DFT results

According to RPBE, the Si monovacancy on C54 TiSi2(111) with Si termination (ideal cut, with a the shortest axis and c the longest) (remark: not checked against measurements; another, rearranged cut of this plane is lower) has an effective formation energy (against the bulk, stoichiometric crystal at 300 °C) of 0.49 eV.